DFT results

PBEsol run on Y₂TaNbO₈ [C2], +2.4% equibiaxial strain in (010) finished: largest Y–ligand distance in the first coordination shell = 2.425 Å, lattice strain Δd/d_0 of the (010) planes = -1.711 %
optB88-vdW run on bcc tantalum, +1.5% equibiaxial strain in (110) finished: N(E) within ~0.2 eV of E_F = 1.417 states/eV per atom, average band velocity magnitude at E_F = 5.702 10⁵ m/s, half-trace of the in-plane stress tensor (compression negative) = 3.565 GPa
GW (G0W0 from LDA) run on rhombohedral barium titanate, +1.2% equibiaxial strain in (0001) finished: calculated direct gap E_g,dir = 4.813 eV [measured: unstrained BaTiO3 (tetragonal, P4mm): smallest direct gap = 3.05 eV (single crystal, 298 K, from k^2 extrapolation, optical absorption edge)]
PBEsol run on SnGeSeTe [P4/mmm] finished: atomic volume = 26.6 Å^3/atom
rev-vdW-DF2 run on Sn₆C₅Ge [P3m1] finished: atomic volume = 18.0 Å^3/atom
WC run on lead(II) oxide, 2D sheet, in the SnO lattice finished: ionization potential = 4.59 eV
PBE run on wurtzite gallium arsenide, +1.5% equibiaxial strain in (0001) finished: ΔE vs. the undeformed cell = 4.482 meV/atom, half-trace of the in-plane stress tensor (compression negative) = 2.091 GPa
PBE run on BaMgS₂ [R3̄m], in the SrMgS₂ lattice finished: frequency of the lowest Γ-point optical mode (negative values denote imaginary frequencies) = 128.1 cm⁻¹, mean electronic dielectric constant ε_∞ = 5.872, long-wavelength refractive index n_∞ averaged over polarisation directions = 2.423, birefringence (n_e − n_o) = 0.076
AM05 run on LaPd2As2 [I4/mmm], +4.5% biaxial strain in the (001) plane, other dimensions held finished: N(E) within ~0.2 eV of E_F = 0.358 states/eV per atom
SevenNet-l3i5 (machine-learned potential) run on lithium calcium germanate [I4̄2m], -1% equibiaxial strain in (001) finished: ΔE vs. the undeformed cell = 0.914 meV/atom, half-trace of the in-plane stress tensor (compression negative) = -1.256 GPa
MACE-MPA-0 (machine-learned potential) run on CoAg₂Al₃ [P3m1] finished: frequency of the lowest Γ-point optical mode (negative values denote imaginary frequencies) = 45.16 cm⁻¹
rev-vdW-DF2 run on W₃MoS₈ [Imm2] finished: cell length a = 3.170 Å, unit-cell edge length b = 24.76 Å, unit-cell edge length c = 5.491 Å, ρ_calc = 6.965 g/cm3, mean distance to the closest neighbouring atom = 2.414 Å
PBE run on WNiAl₃ [I4mm], at a pressure of 2.5 GPa finished: atomic volume = 14.0 Å^3/atom
HSE06@PBE run on CdTeMoO₆ [P4̄2₁m], +2% (001) biaxial strain, out-of-plane dimension fixed finished: calculated direct gap E_g,dir = 4.828 eV [measured: unstrained CdTeMoO6 (tetragonal, P-421m): band gap = 3.59 eV]
PBEsol run on NbCo₂Mo [P4mm], in the NbW₂Mo lattice finished: N(E) within ~0.2 eV of E_F = 1.146 states/eV per atom, average band velocity magnitude at E_F = 2.292 10⁵ m/s, electron spin polarization in an energy window around E_F = -18.78 %, maximum local spin moment = 0.784 μ_B, polarization-averaged intraband plasma energy = 3.745 eV, ω_p (basal plane) = 4.011 eV
PET-OMat-S (machine-learned potential) run on YRu₂RhSi₂ [Cmmm] finished: bulk modulus B = 179 GPa
TPSS run on La₂Mn₂O₃Se₂ [I4/mmm], spin polarisation off finished: N(E) within ~0.2 eV of E_F = 0.907 states/eV per atom
PBEsol run on Ti₂CO₂ [I4̄m2], at a pressure of 6 GPa (remark: doubtful) finished: mean electronic dielectric constant ε_∞ = 9.816
LDA run on Ga₅NAs₄ [R3m] finished: N(E) within ~0.2 eV of E_F = 0.075 states/eV per atom
MACE-MPA-0 (machine-learned potential) run on Pb₃HfZrO₇ [I4mm] finished: atomic volume = 15.7 Å^3/atom
PBE run on Ca₂CuSbO₄ [P4/mmm], at a pressure of 20 GPa finished: dilatation ΔV/V = -15.59 %
PBE run on TlPb [R3̄m] finished: Debye temperature derived from elastic moduli = 93.86 K
PBE+U run on CdV₂F₁₂ [I4̄2d] finished: cell length a = 7.999 Å, unit-cell edge length c = 15.98 Å
SevenNet-l3i5 (machine-learned potential) run on CaH₁₂O₆I₂ [P321] finished: enthalpy of formation = -1.13 eV atom⁻¹
MACE-MPA-0 (machine-learned potential) run on Cd₅HgSe₆ [P3̄m1], at a pressure of 1 GPa finished: atomic volume = 23.5 Å^3/atom
PBE run on Ga₂SbAs [P3m1], +1% equibiaxial strain in (0001) finished: atomic volume = 27.3 Å^3/atom
MACE-MPA-0 (machine-learned potential) run on InAl₃P₂As₂ [Pmm2], uniaxial strain ε = +1.6% along [100] finished: atomic volume = 23.4 Å^3/atom
LDA run on antifluorite sodium selenide, uniaxial strain ε = +2% along [001] finished: calculated direct gap E_g,dir = 2.070 eV
PBEsol run on ZrCoSi4 [Amm2] finished: enthalpy of formation = -0.42 eV atom⁻¹
LDA run on MgCdZn₄O₆ [P3m1], uniaxial strain ε = +1% along [11̄00] (remark: doubtful: the gap is so narrow that the bands may be inverted) finished: directionally averaged hole effective mass (harmonic mean) = 0.503 m0
PBE+D3 run on Na₅AgF₆ [P2/m], uniaxial strain ε = +2.4% along [100] finished: calculated direct gap E_g,dir = 2.585 eV
PBEsol run on Mg2CdZnO4 [P4/mmm], +2% biaxial strain in the (110) plane, other dimensions held (remark: without LO-TO splitting) finished: highest-frequency Γ mode without LO–TO splitting = 526 cm⁻¹